Relaxed structures from a DFT study of these cases:
- MoO2Cl2 adsorbed on a full inhibitor layer of p-toluidine (bound by toluidine → C7H8N* + ½ H2; 5.6 per nm²) on bare TiN(100)
- the reaction MoO2Cl2 → MoO2Cl* + Cl* at a full inhibitor layer of p-toluidine (bound by toluidine → C7H8N* + ½ H2; 5.6 per nm²) on bare TiN(100)
- the reaction [C7H8N]* + MoO2Cl2 → Cl* + [C7H8N]MoO2Cl at a full inhibitor layer of p-toluidine (bound by toluidine → C7H8N* + ½ H2; 5.6 per nm²) on bare TiN(100)
- MoO2Cl2 adsorbed on a full inhibitor layer of p-toluidine (bound by toluidine → C7H8N* + ½ H2; 5.6 per nm²), less one molecule per cell, on bare TiN(100)
- the reaction MoO2Cl2 → MoO2Cl2* (between the inhibitors) at a full inhibitor layer of p-toluidine (bound by toluidine → C7H8N* + ½ H2; 5.6 per nm²), less one molecule per cell, on bare TiN(100)
- the reaction [C7H8N]* + MoO2Cl2 → Cl* + [C7H8N]MoO2Cl at a full inhibitor layer of p-toluidine (bound by toluidine → C7H8N* + ½ H2; 5.6 per nm²), less one molecule per cell, on bare TiN(100)

They can include metastable forms and reference structures, such as a clean host or a free molecule. Learned potentials proposed many of the starting structures, and made any amorphous part.

A slab (C70Cl2H80MoN90O2Ti80), relaxed in r2SCAN+rVV10 with the first 80 atoms held:
325
Lattice="13.3585 0 0 0 13.3585 0 0 0 32.5" pbc="T T F"
N 0 0 6
N 6.679 0 6
Ti 4.676 0.668 6
Ti 11.355 0.668 6
N 2.672 1.336 6
N 9.351 1.336 6
Ti 0.668 2.004 6
Ti 7.347 2.004 6
N 5.343 2.672 6
N 12.023 2.672 6
Ti 3.34 3.34 6
Ti 10.019 3.34 6
N 1.336 4.008 6
N 8.015 4.008 6
Ti 6.011 4.676 6
Ti 12.691 4.676 6
N 4.008 5.343 6
N 10.687 5.343 6
Ti 2.004 6.011 6
Ti 8.683 6.011 6
N 0 6.679 6
N 6.679 6.679 6
Ti 4.676 7.347 6
Ti 11.355 7.347 6
N 2.672 8.015 6
N 9.351 8.015 6
Ti 0.668 8.683 6
Ti 7.347 8.683 6
N 5.343 9.351 6
N 12.023 9.351 6
Ti 3.34 10.019 6
Ti 10.019 10.019 6
N 1.336 10.687 6
N 8.015 10.687 6
Ti 6.011 11.355 6
Ti 12.691 11.355 6
N 4.008 12.023 6
N 10.687 12.023 6
Ti 2.004 12.691 6
Ti 8.683 12.691 6
Ti 0 0 8.112
Ti 6.679 0 8.112
N 4.676 0.668 8.112
N 11.355 0.668 8.112
Ti 2.672 1.336 8.112
Ti 9.351 1.336 8.112
N 0.668 2.004 8.112
N 7.347 2.004 8.112
Ti 5.343 2.672 8.112
Ti 12.023 2.672 8.112
N 3.34 3.34 8.112
N 10.019 3.34 8.112
Ti 1.336 4.008 8.112
Ti 8.015 4.008 8.112
N 6.011 4.676 8.112
N 12.691 4.676 8.112
Ti 4.008 5.343 8.112
Ti 10.687 5.343 8.112
N 2.004 6.011 8.112
N 8.683 6.011 8.112
Ti 0 6.679 8.112
Ti 6.679 6.679 8.112
N 4.676 7.347 8.112
N 11.355 7.347 8.112
Ti 2.672 8.015 8.112
Ti 9.351 8.015 8.112
N 0.668 8.683 8.112
N 7.347 8.683 8.112
Ti 5.343 9.351 8.112
Ti 12.023 9.351 8.112
N 3.34 10.019 8.112
N 10.019 10.019 8.112
Ti 1.336 10.687 8.112
Ti 8.015 10.687 8.112
N 6.011 11.355 8.112
N 12.691 11.355 8.112
Ti 4.008 12.023 8.112
Ti 10.687 12.023 8.112
N 2.004 12.691 8.112
N 8.683 12.691 8.112
N -0.001 0.001 10.237
Ti 4.685 0.664 10.238
Ti 11.351 0.658 10.238
N 9.351 1.337 10.237
Ti 0.659 2.007 10.227
Ti 7.35 2.013 10.228
N 5.343 2.672 10.237
Ti 3.336 3.33 10.238
Ti 10.028 3.336 10.237
N 1.336 4.008 10.236
Ti 6.003 4.679 10.227
Ti 12.693 4.683 10.227
N 10.686 5.344 10.237
Ti 2.014 6.008 10.237
Ti 8.679 6.001 10.238
N 6.679 6.68 10.237
Ti 4.678 7.356 10.228
Ti 11.346 7.351 10.226
N 2.671 8.016 10.237
Ti 0.665 8.674 10.237
Ti 7.357 8.68 10.238
N 12.023 9.352 10.237
Ti 3.331 10.023 10.227
Ti 10.021 10.028 10.228
N 8.014 10.687 10.237
Ti 6.008 11.345 10.238
Ti 12.7 11.351 10.238
N 4.008 12.024 10.237
Ti 2.006 12.699 10.228
Ti 8.674 12.694 10.228
N 6.677 -0.001 10.254
N 2.674 1.337 10.254
N 12.02 2.67 10.254
N 8.017 4.009 10.254
N 4.005 5.342 10.254
N 0.002 6.68 10.253
N 9.349 8.014 10.253
N 5.346 9.352 10.254
N 1.333 10.686 10.254
N 10.689 12.024 10.253
Ti 9.359 1.338 12.228
Ti 5.337 2.666 12.228
Ti 1.345 4.008 12.227
Ti 10.68 5.337 12.227
Ti 6.688 6.681 12.228
Ti 2.665 8.01 12.227
Ti 12.031 9.352 12.228
Ti 8.008 10.68 12.229
Ti 4.016 12.024 12.228
Ti 13.352 13.353 12.227
N 11.348 0.65 12.346
N 4.694 0.662 12.347
N 0.655 2.011 12.298
N 7.348 2.019 12.298
N 3.333 3.321 12.347
N 10.038 3.334 12.347
N 5.999 4.683 12.297
N 12.692 4.689 12.295
N 2.024 6.005 12.345
N 8.676 5.992 12.346
N 4.677 7.362 12.297
N 11.342 7.354 12.296
N 0.661 8.664 12.346
N 7.366 8.677 12.346
N 3.326 10.027 12.298
N 10.02 10.034 12.298
N 6.004 11.336 12.347
N 12.71 11.35 12.347
N 2.005 12.706 12.297
N 8.669 12.699 12.297
Ti 6.693 0.023 12.563
Ti 2.645 1.337 12.563
Ti 12.037 2.695 12.563
Ti 7.988 4.01 12.564
Ti 4.021 5.366 12.56
Ti 13.333 6.68 12.553
Ti 9.368 8.036 12.562
Ti 5.316 9.353 12.561
Ti 1.349 10.71 12.563
Ti 10.661 12.025 12.564
N 6.95 0.057 14.498
N 2.462 1.151 14.498
N 12.291 2.732 14.497
N 7.806 3.829 14.499
N 4.28 5.4 14.496
N 13.153 6.488 14.486
N 9.629 8.067 14.496
N 5.131 9.171 14.495
N 1.6 10.748 14.497
N 10.478 11.849 14.495
H 2.498 0.162 14.74
H 10.136 1.175 14.71
H 5.007 1.937 14.704
H 13.057 2.105 14.741
H 7.846 2.84 14.743
H 2.134 3.834 14.704
H 10.347 4.613 14.705
H 5.05 4.777 14.738
H 13.192 5.499 14.73
H 7.468 6.511 14.702
H 2.333 7.274 14.702
H 10.395 7.444 14.747
H 5.176 8.183 14.742
H 12.814 9.171 14.686
H 7.685 9.942 14.665
H 2.367 10.122 14.74
H 10.515 10.86 14.738
H 4.786 11.853 14.692
H 13.019 12.633 14.709
H 7.718 12.791 14.741
C 10.065 0.614 15.64
C 6.501 0.683 15.642
C 5.497 1.662 15.636
C 2.231 1.886 15.642
C 2.056 3.277 15.636
C 11.841 3.358 15.641
C 10.838 4.337 15.637
C 7.577 4.566 15.642
C 3.831 6.026 15.639
C 7.396 5.955 15.635
C 2.825 7.002 15.634
C 12.922 7.225 15.628
C 12.74 8.615 15.619
C 9.171 8.703 15.631
C 8.168 9.68 15.605
C 4.895 9.909 15.636
C 4.71 11.298 15.625
C 1.149 11.371 15.642
C 0.148 12.351 15.641
C 10.247 12.583 15.641
H 6.943 11.01 16.733
H 12.294 0.309 16.799
C 9.887 1.301 16.831
C 5.052 2.223 16.824
H 9.74 2.371 16.803
H 4.284 2.981 16.791
C 1.875 3.971 16.823
C 10.395 4.9 16.824
H 1.733 5.041 16.789
H 9.629 5.661 16.791
C 7.217 6.651 16.821
C 2.379 7.563 16.821
H 7.071 7.72 16.786
H 1.608 8.319 16.787
C 12.556 9.309 16.805
C 7.711 10.253 16.781
H 12.406 10.378 16.771
C 4.526 11.995 16.81
C 13.06 12.906 16.831
H 4.379 13.065 16.772
H 2.327 0.17 16.918
C 7.034 0.319 16.888
C 2.198 1.242 16.889
H 13.147 2.24 16.916
H 7.687 2.852 16.92
C 12.374 2.993 16.888
C 7.551 3.923 16.89
H 5.143 4.915 16.915
H 13.033 5.51 16.903
C 4.366 5.665 16.886
C 12.896 6.581 16.874
H 10.465 7.598 16.931
H 5.016 8.199 16.918
C 9.691 8.35 16.888
C 4.872 9.269 16.885
H 2.454 10.246 16.914
H 10.358 10.861 16.907
C 1.679 10.999 16.888
C 10.222 11.933 16.885
H 7.811 12.927 16.918
C 12.718 7.286 18.048
C 12.554 8.668 18.044
C 8.212 9.883 18.03
C 9.887 0.653 18.068
C 6.578 0.882 18.064
C 5.569 1.841 18.063
C 2.021 1.946 18.064
C 1.866 3.329 18.063
C 11.919 3.558 18.063
C 10.913 4.52 18.064
C 7.377 4.629 18.065
C 7.217 6.012 18.063
C 3.908 6.228 18.061
C 2.897 7.185 18.06
C 9.222 8.923 18.054
C 4.694 9.976 18.058
C 4.522 11.357 18.051
C 1.221 11.556 18.066
C 0.214 12.517 18.07
C 10.051 12.629 18.065
H 7.028 0.575 19.003
H 1.99 1.404 19.003
H 12.368 3.252 19.003
H 7.357 4.088 19.005
H 4.36 5.926 19.001
H 12.692 6.747 18.99
H 9.653 8.629 19.006
H 4.681 9.44 19.001
H 1.665 11.243 19.005
H 10.039 12.09 19.005
H 7.215 11.465 19.077
H 12.762 0.799 19.194
H 9 2.239 19.215
H 4.78 3.497 19.18
H 1.016 4.954 19.179
H 10.119 6.175 19.184
H 6.365 7.634 19.181
H 2.103 8.839 19.176
H 11.7 10.289 19.17
H 3.644 12.972 19.161
C 9.69 1.403 19.349
C 5.082 2.459 19.337
C 1.665 4.091 19.336
C 10.43 5.14 19.338
C 7.021 6.775 19.336
C 2.409 7.803 19.334
C 12.344 9.42 19.32
C 7.712 10.518 19.289
C 4.309 12.121 19.322
C 13.084 13.126 19.348
H 10.63 1.825 19.717
H 4.209 1.93 19.732
H 2.612 4.472 19.731
H 9.564 4.606 19.741
H 7.966 7.165 19.728
H 1.538 7.272 19.732
H 13.287 9.788 19.737
H 5.248 12.523 19.714
H 6.991 9.876 19.806
H 12.226 12.583 19.757
H 8.531 10.701 19.986
H 9.305 0.745 20.132
H 5.854 2.433 20.109
H 1.223 3.458 20.109
H 11.206 5.122 20.107
H 6.587 6.141 20.113
H 3.182 7.781 20.105
H 11.889 8.772 20.072
H 3.88 11.484 20.098
H 0.506 13.114 20.112
O 10.405 11.476 21.418
O 9.728 8.801 21.632
Mo 10.415 10.121 22.435
Cl 12.542 9.642 23.062
Cl 9.225 10.573 24.306

A slab (C70Cl2H80MoN90O2Ti80), relaxed in r2SCAN+rVV10 with the first 80 atoms held:
325
Lattice="13.3585 0 0 0 13.3585 0 0 0 32.5" pbc="T T F"
N 0 0 6
N 6.679 0 6
Ti 4.676 0.668 6
Ti 11.355 0.668 6
N 2.672 1.336 6
N 9.351 1.336 6
Ti 0.668 2.004 6
Ti 7.347 2.004 6
N 5.343 2.672 6
N 12.023 2.672 6
Ti 3.34 3.34 6
Ti 10.019 3.34 6
N 1.336 4.008 6
N 8.015 4.008 6
Ti 6.011 4.676 6
Ti 12.691 4.676 6
N 4.008 5.343 6
N 10.687 5.343 6
Ti 2.004 6.011 6
Ti 8.683 6.011 6
N 0 6.679 6
N 6.679 6.679 6
Ti 4.676 7.347 6
Ti 11.355 7.347 6
N 2.672 8.015 6
N 9.351 8.015 6
Ti 0.668 8.683 6
Ti 7.347 8.683 6
N 5.343 9.351 6
N 12.023 9.351 6
Ti 3.34 10.019 6
Ti 10.019 10.019 6
N 1.336 10.687 6
N 8.015 10.687 6
Ti 6.011 11.355 6
Ti 12.691 11.355 6
N 4.008 12.023 6
N 10.687 12.023 6
Ti 2.004 12.691 6
Ti 8.683 12.691 6
Ti 0 0 8.112
Ti 6.679 0 8.112
N 4.676 0.668 8.112
N 11.355 0.668 8.112
Ti 2.672 1.336 8.112
Ti 9.351 1.336 8.112
N 0.668 2.004 8.112
N 7.347 2.004 8.112
Ti 5.343 2.672 8.112
Ti 12.023 2.672 8.112
N 3.34 3.34 8.112
N 10.019 3.34 8.112
Ti 1.336 4.008 8.112
Ti 8.015 4.008 8.112
N 6.011 4.676 8.112
N 12.691 4.676 8.112
Ti 4.008 5.343 8.112
Ti 10.687 5.343 8.112
N 2.004 6.011 8.112
N 8.683 6.011 8.112
Ti 0 6.679 8.112
Ti 6.679 6.679 8.112
N 4.676 7.347 8.112
N 11.355 7.347 8.112
Ti 2.672 8.015 8.112
Ti 9.351 8.015 8.112
N 0.668 8.683 8.112
N 7.347 8.683 8.112
Ti 5.343 9.351 8.112
Ti 12.023 9.351 8.112
N 3.34 10.019 8.112
N 10.019 10.019 8.112
Ti 1.336 10.687 8.112
Ti 8.015 10.687 8.112
N 6.011 11.355 8.112
N 12.691 11.355 8.112
Ti 4.008 12.023 8.112
Ti 10.687 12.023 8.112
N 2.004 12.691 8.112
N 8.683 12.691 8.112
N -0.001 0 10.236
Ti 4.686 0.664 10.237
Ti 11.351 0.657 10.238
N 9.351 1.336 10.237
Ti 0.66 2.007 10.226
Ti 7.35 2.012 10.227
N 5.343 2.672 10.237
Ti 3.337 3.329 10.238
Ti 10.029 3.335 10.237
N 1.336 4.008 10.236
Ti 6.003 4.678 10.227
Ti 12.693 4.683 10.226
N 10.686 5.343 10.236
Ti 2.015 6.007 10.237
Ti 8.68 6.001 10.238
N 6.68 6.68 10.237
Ti 4.679 7.356 10.227
Ti 11.346 7.35 10.226
N 2.671 8.015 10.236
Ti 0.665 8.673 10.237
Ti 7.358 8.679 10.237
N 12.023 9.351 10.237
Ti 3.332 10.022 10.226
Ti 10.022 10.027 10.227
N 8.015 10.687 10.237
Ti 6.008 11.344 10.238
Ti 12.701 11.351 10.237
N 4.008 12.023 10.237
Ti 2.007 12.699 10.227
Ti 8.675 12.693 10.227
N 2.674 1.336 10.254
N 12.021 2.67 10.254
N 8.018 4.008 10.254
N 4.006 5.342 10.254
N 0.003 6.68 10.254
N 9.349 8.013 10.254
N 5.346 9.352 10.254
N 1.334 10.685 10.254
N 10.689 12.023 10.253
N 6.677 13.357 10.254
Ti 9.36 1.336 12.228
Ti 5.337 2.665 12.227
Ti 1.345 4.007 12.227
Ti 10.681 5.337 12.227
Ti 6.688 6.68 12.227
Ti 2.666 8.009 12.226
Ti 12.032 9.351 12.227
Ti 8.009 10.68 12.227
Ti 4.017 12.023 12.227
Ti 13.353 13.352 12.227
N 11.348 0.648 12.346
N 4.695 0.662 12.347
N 0.656 2.01 12.298
N 7.349 2.018 12.298
N 3.333 3.32 12.347
N 10.038 3.333 12.347
N 5.999 4.682 12.298
N 12.692 4.688 12.295
N 2.024 6.005 12.346
N 8.677 5.991 12.347
N 4.677 7.361 12.297
N 11.343 7.354 12.296
N 0.662 8.663 12.346
N 7.367 8.676 12.347
N 3.328 10.026 12.297
N 10.021 10.033 12.298
N 6.005 11.335 12.347
N 12.711 11.348 12.347
N 2.006 12.705 12.297
N 8.671 12.697 12.297
Ti 6.694 0.022 12.56
Ti 2.646 1.337 12.56
Ti 12.037 2.694 12.56
Ti 7.989 4.009 12.561
Ti 4.021 5.366 12.559
Ti 13.334 6.679 12.552
Ti 9.367 8.036 12.561
Ti 5.318 9.352 12.559
Ti 1.35 10.709 12.559
Ti 10.661 12.023 12.561
N 6.953 0.054 14.497
N 2.465 1.149 14.497
N 12.294 2.728 14.497
N 7.809 3.822 14.497
N 4.28 5.398 14.497
N 13.154 6.484 14.487
N 9.627 8.066 14.496
N 5.135 9.165 14.495
N 1.608 10.743 14.494
N 10.48 11.839 14.495
H 2.505 0.159 14.739
H 10.143 1.164 14.707
H 5.008 1.931 14.707
H 13.059 2.099 14.74
H 7.852 2.833 14.741
H 2.132 3.831 14.708
H 10.35 4.606 14.706
H 5.048 4.773 14.74
H 13.194 5.496 14.733
H 7.472 6.505 14.706
H 2.333 7.273 14.706
H 10.394 7.44 14.742
H 5.178 8.176 14.739
H 12.82 9.167 14.685
H 7.682 9.941 14.692
H 2.374 10.117 14.737
H 10.521 10.85 14.738
H 4.799 11.847 14.703
H 13.023 12.624 14.708
H 7.721 12.787 14.739
C 10.07 0.604 15.638
C 6.503 0.677 15.641
C 5.499 1.655 15.638
C 2.236 1.882 15.641
C 2.057 3.273 15.639
C 11.844 3.351 15.641
C 10.841 4.33 15.638
C 7.579 4.557 15.641
C 7.399 5.947 15.637
C 3.83 6.022 15.641
C 2.824 6.998 15.637
C 12.923 7.222 15.628
C 12.743 8.613 15.618
C 9.174 8.693 15.638
C 8.17 9.67 15.626
C 4.905 9.899 15.639
C 4.724 11.29 15.634
C 1.159 11.367 15.639
C 0.155 12.345 15.638
C 10.25 12.573 15.64
H 12.297 0.298 16.799
C 9.891 1.293 16.829
C 5.055 2.213 16.827
H 9.745 2.363 16.799
H 4.286 2.972 16.796
C 1.876 3.963 16.827
C 10.398 4.89 16.826
H 1.73 5.033 16.796
H 9.63 5.65 16.794
C 7.219 6.639 16.826
C 2.379 7.558 16.825
H 7.073 7.709 16.793
H 1.61 8.316 16.792
C 12.562 9.309 16.803
C 7.721 10.233 16.811
H 12.415 10.378 16.768
H 6.953 10.991 16.774
C 4.543 11.981 16.822
C 13.067 12.899 16.829
H 4.397 13.051 16.79
H 2.339 0.163 16.915
C 7.037 0.31 16.887
C 2.206 1.235 16.888
H 13.151 2.231 16.915
H 7.691 2.84 16.917
C 12.377 2.985 16.887
C 7.554 3.911 16.888
H 5.14 4.906 16.916
H 13.03 5.508 16.907
C 4.363 5.657 16.888
C 12.895 6.58 16.876
H 10.48 7.58 16.92
H 5.016 8.183 16.914
C 9.703 8.331 16.888
C 4.879 9.254 16.886
H 2.468 10.246 16.91
H 10.359 10.852 16.908
C 1.692 10.998 16.885
C 10.224 11.924 16.885
H 7.814 12.918 16.915
C 12.719 7.287 18.049
C 12.558 8.669 18.043
C 9.888 0.646 18.066
C 6.583 0.872 18.064
C 5.573 1.83 18.065
C 2.028 1.936 18.064
C 1.869 3.319 18.066
C 11.922 3.548 18.064
C 10.915 4.509 18.065
C 7.378 4.614 18.064
C 7.216 5.996 18.065
C 3.906 6.219 18.064
C 2.896 7.177 18.065
C 9.243 8.897 18.062
C 8.233 9.855 18.053
C 4.703 9.957 18.062
C 4.539 11.339 18.062
C 1.236 11.557 18.062
C 0.225 12.513 18.067
C 10.049 12.621 18.064
H 7.034 0.565 19.002
H 2.001 1.392 19.003
H 12.369 3.238 19.003
H 7.357 4.071 19.004
H 4.356 5.913 19.003
H 12.694 6.749 18.991
H 9.687 8.596 19.006
H 4.683 9.415 19.002
H 1.685 11.248 19.001
H 10.032 12.083 19.005
H 7.366 11.486 19.143
H 12.788 0.798 19.197
H 9.039 2.262 19.198
H 4.768 3.478 19.182
H 1.018 4.943 19.184
H 10.112 6.159 19.185
H 6.365 7.619 19.184
H 2.095 8.828 19.182
H 11.671 10.265 19.179
H 3.687 12.963 19.177
C 9.691 1.398 19.345
C 5.086 2.446 19.341
C 1.666 4.078 19.34
C 10.43 5.126 19.341
C 7.014 6.755 19.34
C 2.409 7.794 19.34
C 12.363 9.43 19.316
C 7.742 10.478 19.323
C 4.335 12.099 19.336
C 13.09 13.117 19.345
H 10.64 1.779 19.736
H 4.224 1.906 19.745
H 2.612 4.459 19.737
H 9.568 4.585 19.745
H 7.96 7.138 19.737
H 1.544 7.258 19.743
H 13.302 9.855 19.682
H 5.281 12.478 19.735
H 12.215 12.585 19.731
H 6.922 9.901 19.763
H 9.263 0.755 20.117
H 5.864 2.434 20.108
H 1.222 3.445 20.111
H 11.208 5.113 20.107
H 6.571 6.12 20.11
H 3.185 7.778 20.108
H 11.975 8.778 20.101
H 8.537 10.533 20.067
H 3.889 11.466 20.106
H 0.499 13.082 20.121
O 10.385 11.635 21.399
Cl 9.879 8.505 22.139
Mo 10.777 10.538 22.628
Cl 13.031 10.317 22.777
O 10.161 11.085 24.095

A slab (C63Cl2H72MoN89O2Ti80), relaxed in r2SCAN+rVV10 with the first 80 atoms held:
309
Lattice="13.3585 0 0 0 13.3585 0 0 0 32.5" pbc="T T F"
N 0 0 6
N 6.679 0 6
Ti 4.676 0.668 6
Ti 11.355 0.668 6
N 2.672 1.336 6
N 9.351 1.336 6
Ti 0.668 2.004 6
Ti 7.347 2.004 6
N 5.343 2.672 6
N 12.023 2.672 6
Ti 3.34 3.34 6
Ti 10.019 3.34 6
N 1.336 4.008 6
N 8.015 4.008 6
Ti 6.011 4.676 6
Ti 12.691 4.676 6
N 4.008 5.343 6
N 10.687 5.343 6
Ti 2.004 6.011 6
Ti 8.683 6.011 6
N 0 6.679 6
N 6.679 6.679 6
Ti 4.676 7.347 6
Ti 11.355 7.347 6
N 2.672 8.015 6
N 9.351 8.015 6
Ti 0.668 8.683 6
Ti 7.347 8.683 6
N 5.343 9.351 6
N 12.023 9.351 6
Ti 3.34 10.019 6
Ti 10.019 10.019 6
N 1.336 10.687 6
N 8.015 10.687 6
Ti 6.011 11.355 6
Ti 12.691 11.355 6
N 4.008 12.023 6
N 10.687 12.023 6
Ti 2.004 12.691 6
Ti 8.683 12.691 6
Ti 0 0 8.112
Ti 6.679 0 8.112
N 4.676 0.668 8.112
N 11.355 0.668 8.112
Ti 2.672 1.336 8.112
Ti 9.351 1.336 8.112
N 0.668 2.004 8.112
N 7.347 2.004 8.112
Ti 5.343 2.672 8.112
Ti 12.023 2.672 8.112
N 3.34 3.34 8.112
N 10.019 3.34 8.112
Ti 1.336 4.008 8.112
Ti 8.015 4.008 8.112
N 6.011 4.676 8.112
N 12.691 4.676 8.112
Ti 4.008 5.343 8.112
Ti 10.687 5.343 8.112
N 2.004 6.011 8.112
N 8.683 6.011 8.112
Ti 0 6.679 8.112
Ti 6.679 6.679 8.112
N 4.676 7.347 8.112
N 11.355 7.347 8.112
Ti 2.672 8.015 8.112
Ti 9.351 8.015 8.112
N 0.668 8.683 8.112
N 7.347 8.683 8.112
Ti 5.343 9.351 8.112
Ti 12.023 9.351 8.112
N 3.34 10.019 8.112
N 10.019 10.019 8.112
Ti 1.336 10.687 8.112
Ti 8.015 10.687 8.112
N 6.011 11.355 8.112
N 12.691 11.355 8.112
Ti 4.008 12.023 8.112
Ti 10.687 12.023 8.112
N 2.004 12.691 8.112
N 8.683 12.691 8.112
Ti 11.347 0.649 10.247
Ti 4.68 0.668 10.236
N 9.35 1.337 10.244
Ti 0.66 2.004 10.227
Ti 7.351 2.022 10.237
N 5.342 2.673 10.238
Ti 3.337 3.328 10.239
Ti 10.036 3.331 10.237
N 1.338 4.006 10.238
Ti 5.997 4.678 10.225
Ti 12.693 4.671 10.226
N 10.689 5.342 10.236
Ti 2.007 6.011 10.241
Ti 8.671 5.966 10.221
N 6.679 6.679 10.229
Ti 11.395 7.338 10.214
Ti 4.676 7.353 10.229
N 2.672 8.017 10.24
N 9.352 8.012 10.244
Ti 0.669 8.688 10.241
Ti 7.311 8.693 10.214
N 12.024 9.351 10.237
Ti 3.338 10.02 10.236
Ti 10.038 10.054 10.22
N 8.015 10.687 10.234
Ti 12.705 11.345 10.245
Ti 6.008 11.355 10.233
N 4.006 12.025 10.238
Ti 2.003 12.697 10.232
Ti 8.666 12.699 10.226
N 13.356 13.356 10.241
N 6.676 0.005 10.252
N 2.671 1.336 10.255
N 12.021 2.665 10.254
N 8.017 4.001 10.255
N 4.003 5.344 10.256
N 0.011 6.677 10.255
N 5.337 9.357 10.251
N 1.338 10.687 10.259
N 10.687 12.026 10.264
Ti 9.356 1.338 12.24
Ti 5.338 2.668 12.234
Ti 1.346 4.006 12.23
Ti 10.692 5.339 12.228
Ti 6.682 6.689 12.22
Ti 2.676 8.013 12.239
Ti 9.359 8.011 12.207
Ti 12.03 9.343 12.238
Ti 8.005 10.675 12.221
Ti 4.014 12.024 12.229
Ti 13.345 13.348 12.233
N 4.681 0.667 12.332
N 0.654 2.007 12.293
N 7.348 2.03 12.323
N 10.04 3.334 12.347
N 6.004 4.684 12.289
N 12.694 4.682 12.301
N 2.025 6.001 12.347
N 8.692 6.006 12.332
N 4.681 7.372 12.301
N 11.338 7.354 12.326
N 0.67 8.672 12.337
N 7.368 8.674 12.337
N 3.334 10.025 12.325
N 10.015 9.993 12.328
N 6.01 11.348 12.332
N 2.003 12.703 12.309
N 8.662 12.7 12.296
N 11.345 0.643 12.355
N 3.334 3.323 12.351
N 12.705 11.346 12.358
Ti 4.034 5.367 12.543
Ti 13.329 6.682 12.539
Ti 10.636 11.999 12.547
Ti 6.682 0.028 12.552
Ti 2.64 1.334 12.573
Ti 12.037 2.69 12.566
Ti 8.004 4.033 12.556
Ti 5.347 9.363 12.578
Ti 1.349 10.707 12.593
H 7.956 6.722 14.364
N 6.798 0.115 14.483
N 2.427 1.179 14.515
H 5.003 2.183 14.534
N 12.284 2.683 14.496
N 7.862 4.036 14.521
N 4.354 5.47 14.476
N 13.197 6.556 14.484
H 2.313 7.234 14.508
H 12.576 9.2 14.507
N 5.353 9.286 14.518
N 1.581 10.748 14.535
N 10.312 11.744 14.49
H 2.179 3.869 14.611
H 4.621 11.893 14.598
H 10.183 1.063 14.671
H 13.014 2.012 14.733
H 10.526 4.733 14.715
H 10.348 10.758 14.732
H 12.914 12.527 14.699
H 2.442 0.197 14.788
H 5.125 4.87 14.762
H 0.041 5.61 14.803
H 5.546 8.329 14.815
H 2.37 10.152 14.785
H 7.444 12.756 14.81
H 7.785 3.087 14.884
C 7.797 6.33 15.362
C 2.866 7.143 15.441
C 12.417 8.664 15.443
C 5.486 1.934 15.479
C 3.921 6.225 15.543
C 9.946 0.529 15.589
C 6.379 0.857 15.563
C 2.203 1.961 15.63
C 11.872 3.32 15.647
C 2.061 3.356 15.564
C 10.956 4.379 15.65
C 7.752 4.938 15.556
C 12.792 7.318 15.553
C 5.141 10.068 15.636
C 4.721 11.403 15.564
C 0.044 12.291 15.643
C 9.988 12.483 15.608
C 1.09 11.355 15.674
H 7.861 8.279 16.237
C 7.778 7.214 16.433
H 11.819 10.449 16.449
H 4.369 3.42 16.528
H 1.531 8.459 16.455
C 5.08 2.612 16.621
H 1.804 5.186 16.631
C 2.378 7.795 16.564
C 12.035 9.396 16.56
H 4.159 13.166 16.62
H 9.717 2.333 16.707
C 1.897 4.111 16.715
C 4.479 12.137 16.712
H 12.093 0.195 16.757
C 6.815 0.495 16.847
C 9.75 1.251 16.756
C 10.56 4.969 16.839
H 9.915 5.834 16.806
C 4.493 6.05 16.815
C 12.805 6.768 16.848
C 9.73 11.854 16.842
C 12.906 12.843 16.813
C 2.14 1.375 16.906
H 13.108 2.11 16.909
C 12.373 2.902 16.89
C 7.638 4.494 16.889
H 5.326 5.369 16.918
C 5.338 9.531 16.92
H 9.684 10.77 16.883
C 1.617 11.029 16.936
H 7.448 12.982 16.937
H 2.212 0.299 16.99
H 13.126 5.742 16.968
H 5.649 8.499 17.004
H 2.443 10.333 16.994
H 7.626 3.428 17.081
C 7.66 6.769 17.749
C 2.908 7.573 17.835
C 12.011 8.831 17.833
C 5.543 2.261 17.889
C 7.574 5.386 17.944
C 3.988 6.694 17.928
C 9.626 0.625 17.998
C 6.423 1.184 17.975
C 1.994 2.142 18.049
C 1.873 3.528 17.983
C 12.43 7.505 17.95
C 4.653 11.593 17.985
C 9.593 12.59 18.008
C 11.946 3.476 18.07
C 11.014 4.51 18.077
C 5.108 10.278 18.059
C 1.102 11.577 18.097
C 0.058 12.498 18.066
H 7.919 8.729 18.606
H 11.4 10.653 18.792
H 6.789 0.867 18.945
H 4.737 3.991 18.879
H 4.447 6.51 18.896
H 12.47 7.046 18.932
C 7.611 7.725 18.901
H 1.35 8.636 18.858
H 9.437 12.065 18.946
H 1.955 1.644 19.014
H 12.363 3.125 19.01
H 7.483 4.999 18.954
C 2.358 8.264 19.044
C 11.594 9.612 19.042
H 5.284 9.831 19.032
H 3.817 13.294 18.996
H 8.975 2.367 19.064
C 5.119 2.998 19.121
H 0.903 5.107 19.071
H 1.532 11.289 19.051
H 12.852 0.847 19.235
C 1.694 4.365 19.213
H 10.201 6.144 19.211
C 4.362 12.378 19.226
C 9.5 1.428 19.255
H 6.598 7.812 19.306
H 2.982 9.12 19.323
C 12.879 13.116 19.32
C 10.556 5.125 19.364
H 2.604 4.92 19.454
H 10.686 9.196 19.492
H 11.855 12.794 19.525
H 4.323 2.463 19.649
H 10.485 1.69 19.654
H 8.249 7.397 19.725
H 5.281 12.661 19.746
H 5.951 3.1 19.822
H 9.732 4.555 19.806
H 12.367 9.594 19.816
H 2.328 7.591 19.905
H 3.769 11.789 19.932
H 8.963 0.884 20.031
H 1.438 3.749 20.077
H 11.361 5.143 20.102
H 0.133 12.853 20.184
O 7.182 10.335 20.782
O 7.188 13.063 21.261
Mo 7.759 11.56 21.792
Cl 10.033 11.571 21.768
Cl 7.098 11.182 23.926
